DFT results

Calculations on Zr on C's site in Si2CN4 (Aea2) with DD-RSH-CAM (remark: less sure for a partly filled d or f shell) yield a charge-state transition level (0/+) referenced to the VBM of 2.61 eV and a charge-state transition level (0/+) under the CBM of 4.85 eV.